First-principles data

bare (0001) face of ruthenium, reaction HCOOH → CHO2* + H* (by C-H scission), lateral cell area: 1.01 nm² | optB88-vdW//r2SCAN+rVV10 (remark: r2SCAN+rVV10 missed its lab check on barriers; a lower path may exist; the saddle may be that of another motion) | reaction barrier from the adsorbed state 0.38 eV | transition-state energy relative to the separated reactants -0.46 eV
Cu2O(100) with a bridging OH density of 5.6 nm⁻², as a model of the native oxide on Cu, reaction Mo(MeCp)(CO)2(NO) → C8H6MoNO3* + H* (by C-H scission; Mo(MeCp)(CO)2(NO) = dicarbonyl(methylcyclopentadienyl)(nitrosyl)molybdenum), lateral cell area: 1.43 nm² | r2SCAN+rVV10 (remark: this method missed its lab check on barriers; a lower path may exist) | reaction barrier from the adsorbed state 1.60 eV | transition-state energy relative to the separated reactants 0.69 eV
bare (110) face of tungsten, reaction SiMe3(NHSiMe3) → Si2C5H16N* + CH3* (SiMe3(NHSiMe3) = hexamethyldisilazane), lateral cell area: 1.13 nm² | optB88-vdW//r2SCAN+rVV10 (remark: r2SCAN+rVV10 missed its lab check on barriers) | reaction barrier from the adsorbed state 0.60 eV | transition-state energy relative to the separated reactants -0.17 eV
(100) silicon with a 2×1 dimer reconstruction and every dimer atom singly H-terminated, etch step (*Si)2(*SiH)SiCl + H2O(g) → (*Si)2SiCl(OH) + *SiH2 (H2O breaking the Si-Si dimer bond), periodic slab with a lateral area of 1.18 nm² | rev-vdW-DF2//r2SCAN+rVV10 (remark: r2SCAN+rVV10 missed its lab check on barriers) | activation energy E_a with respect to the adsorbed reactant state 1.28 eV | transition-state energy relative to the separated reactants 1.05 eV | activation energy of the reverse reaction 1.82 eV | E_a,overall (largest value of later-state energy minus earlier-state energy) 1.28 eV
non-crystalline HfO2 with 6.7 surface OH groups per square nanometer, reaction O-H* + WCl5 → O-WCl4* + HCl, lateral cell area: 1.19 nm² | optB88-vdW//r2SCAN+rVV10 (remark: r2SCAN+rVV10 missed its lab check on barriers; a higher saddle may lie on the way; includes a rearrangement of the surface; one patch of a glass that a learned potential made; other bonds change too; the saddle may be that of another motion) | reaction barrier from the adsorbed state 0.81 eV
fluorosilicate glass (SiOF) with 7% F (modelled as Si36F8O68), reaction Si-F + HCl → Si-Cl + HF of one molecule with one Si-F bond, at the bond with the lowest transition state found | PBE0-D3(BJ) on r2SCAN+rVV10 geometries (remark: barely checked against measurements; the glass is a bond-switching model; probably about 0.2 eV too low, to judge by coupled cluster on molecules) | E_a (from the molecule's lowest state next to the bond) 1.70 eV
β-Si3N4(0001) with 6.0 NH2 and 6.0 NH per nm², etch step (*N)2(*NH)Si(SH) + HF(g) → (*N)2SiF(SH) + *NH2 (HF breaking the Si-N back bond (to *NH)), 1.50 nm² cell | rev-vdW-DF2//r2SCAN+rVV10 (remark: r2SCAN+rVV10 missed its lab check on barriers) | activation energy E_a with respect to the adsorbed reactant state 2.09 eV | transition-state energy relative to the separated reactants 1.40 eV | activation barrier in the backward direction from an intermediate 0.94 eV
otherwise H-saturated Si(001)(2×1), reaction Cl* + H* → HCl(g) (recombinative desorption) at the two atoms of one dimer (Si-Cl and Sn-H), 2.36 nm² slab cell | HSE06-D3(BJ)//r2SCAN+rVV10 with a CCSD(T) cluster correction (remark: r2SCAN+rVV10 missed its lab check on barriers) | activation barrier 2.15 eV | activation energy of the reverse reaction starting from the adsorbed products 0.14 eV | overall energy barrier including desorption (largest rise from any state to a later one) 2.27 eV